First-principles data

compound, system, functional, remark, transition level below conduction band (+1/-1) [eV]
O-site F dopant in a-InGaZnO₄ (270 K/ps quench), "oxygen position formerly bound to two gallium atoms at 1.88 and 1.91 Å, zinc at 2.09 Å and indium at 2.28 Å", HISS, "a learned potential made the glass; not checked against measurements; one site in one model; may include the glass's own relaxation; the ion has left its site, so it's more like an interstitial near a neutral vacancy; includes a lasting rearrangement of the glass", -0.31